Formula, Space group, Case, Theory, Remark, Principal ⁹¹Zr hyperfine value (smallest in size) [MHz], Principal ⁹¹Zr hyperfine value (middle in size) [MHz], Principal ⁹¹Zr hyperfine value (largest in size) [MHz]
monoclinic ZrO2, -, "As_Zr, charge 0, spin 1/2, about C1 symmetry, nucleus: Zr with 7 O at 2.04 to 2.27 Å, 3.68 Å from the atom with the most spin", hybrid DFT (HSE06), this charge is never the stable one; the isotropic part is numerically unsure by about 3 MHz; the isotropic part lacks core polarization, -5.01, -5.30, -10.3
ordered Hf0.5Zr0.5O2, Pc, "O_i, polar orthorhombic phase, Hf and Zr in alternate (001) planes, charge -1, spin 1/2, about C1 symmetry, nucleus: Zr with 8 O at 2.07 to 2.51 Å, 2.11 Å from the atom with the most spin", hybrid DFT (HSE06), this charge is never the stable one; the isotropic part is numerically unsure by about 3 MHz; the isotropic part lacks core polarization, 13.3, 15.7, 15.9